[RPBE//rev-vdW-DF2] reaction MoH2(EtCp)2* → MoH2(cyclo[C(CH2CH2)CHCHCHCH])(EtCp)* + H* on Mo(110) (remark: it probably has a faster way to split): Ea from the adsorbed reactant = 1.02 eV, Ea,app (from the gas-phase reactant) = -1.16 eV
[rev-vdW-DF2] CH₃CH₂CH₂(ads) → CH₃CH₂CH(ads) + H(ads) on the Ir(111) surface (remark: this method missed its lab check): Ea from the adsorbed reactant = 0.27 eV
[RPBE//rev-vdW-DF2] dissociation of adsorbed SiF₄ into adsorbed SiF₃ and F on Mo/Si-terminated tetragonal MoSi₂(110) (remark: DFT didn't follow the whole path; the reactant is unbound in this method, so this means little): Ea from the adsorbed reactant = 0.81 eV
[optB88-vdW//rev-vdW-DF2] reaction Ru(chd)(CO)2* → Ru(chd)(CO)* + CO* on Ru(10-15), chd: 1,3-cyclohexadiene (remark: the same calculation in rev-vdW-DF2 missed its lab check): Ea from the adsorbed reactant = 0.06 eV
[RPBE//rev-vdW-DF2] scission of surface-bound CF₃C(O)CC(CF₃)O into surface-bound CC(CF₃)O and CF₃CO on Rh(111): Ea from the adsorbed reactant = 0.85 eV
[r2SCAN+rVV10//rev-vdW-DF2] reaction Al(dmap)Cl2* → Al(dmap)Cl* + Cl* on Al/Ni-terminated NiAl(110), dmap: 1-dimethylamino-2-propoxide (remark: the same calculation in rev-vdW-DF2 missed its lab check; an adsorbate has partly split; the saddle has no imaginary mode on a rigid slab; the top lies below the separated reactants or products): Ea from the adsorbed reactant = 0.00 eV
[r2SCAN+rVV10//rev-vdW-DF2] the reaction N2* → 2 N* on N-terminated ε-TaN(10-11) (remark: the same calculation in rev-vdW-DF2 missed its lab check): Ea from the adsorbed reactant = 1.09 eV, Ea,app (from the gas-phase reactant) = -0.94 eV
[RPBE//rev-vdW-DF2] CHNH* -> CNH* + H* on RhSi(011) with the MnP structure, Si-terminated, in the b < a < c setting: Ea from the adsorbed reactant = 1.24 eV
[r2SCAN+rVV10//rev-vdW-DF2] SiF₃N(CH₃)₂* → SiF₂N(CH₃)₂* + F* on the Si-terminated tetragonal WSi₂(112) surface (remark: the same calculation in rev-vdW-DF2 missed its lab check; the saddle has no imaginary mode on a rigid slab): Ea from the adsorbed reactant = 0.56 eV, Ea,app (from the gas-phase reactant) = -0.45 eV
[optB88-vdW//rev-vdW-DF2] AlH(CH₃)Br(ads) → Al(CH₃)Br(ads) + H(ads) on Al-terminated γ-TiAl(110) (remark: the same calculation in rev-vdW-DF2 missed its lab check): Ea from the adsorbed reactant = 0.08 eV, Ea,app (from the gas-phase reactant) = -1.73 eV
[r2SCAN+rVV10//rev-vdW-DF2] reaction Ir(C2H4)2(Cp)* → Ir(C2H4)2* + (Cp)* on Al/Ir-terminated IrAl(110) (remark: the same calculation in rev-vdW-DF2 missed its lab check; the path may rise further; a lower path, on which other bonds change too, may exist; only an estimate, as no saddle converged): Ea from the adsorbed reactant = 1.40 eV, Ea,app (from the gas-phase reactant) = 0.56 eV
[RPBE//rev-vdW-DF2] SiH₃Cl_ads → SiH₂Cl_ads + H_ads on silicon-terminated NbSi₂(101̄2): Ea from the adsorbed reactant = 0.02 eV, Ea,app (from the gas-phase reactant) = -0.19 eV